DFT results

| compound | space group | theory | E_f [eV atom⁻¹] |
|---|---|---|---|
| NaLaTe2 | R-3m | r2SCAN+D3(BJ) | -1.67 |